The reaction SiH3Cl(g) → SiH3* + Cl* (dissociative adsorption) at two top atoms that surface each other across a trough (bare Si and bare Si) on otherwise H-terminated Si(110) (A = 1.25 nm² per surface cell) was studied in transition-state theory on HSE06-D3(BJ)//r²SCAN+rVV10 (remark: r2SCAN+rVV10 missed its lab check on barriers), where its log₁₀ of the first-order rate constant for reaction from the adsorbed state, in s⁻¹, at 800 °C equals 10.0 and its log₁₀ of the first-order rate constant for reaction from the adsorbed state, in s⁻¹, at 1000 °C equals 10.3.

Within transition-state theory on ωB97M-V//r²SCAN+rVV10, the reaction O-InMe2* + NH3 → O-InMe(NH2)* + CH4 (co-reactant's ligand exchange; following O-H* + InMe3 → O-InMe2* + CH4; the grafted In is bonded to one O and one OH of the surface) on α-cristobalite SiO2(101) surface with a single-silanol density of 4.9 nm⁻² (A = 1.63 nm² per surface cell) (remark: r2SCAN+rVV10 missed its lab check on barriers) is found to have a log₁₀ of the first-order rate constant for reaction from the adsorbed state, in s⁻¹, at 400 °C of 3.1.

The reaction Si (second layer) + Ge (top layer) → Si (top layer) + Ge (second layer) (direct exchange between the top two layers; the two bonded atoms swap places directly, with no adatom or vacancy to help) on Ge(001)-(2×1)-H surface (A = 2.56 nm² per surface cell) was studied in transition-state theory on rev-vdW-DF2//r²SCAN+rVV10 (remark: not checked against measurements), where its log10(k/s⁻¹) at 300 °C equals -7.7, its log10(k/s⁻¹) at 400 °C equals -4.4 and its log10(k/s⁻¹) at 500 °C equals -2.0.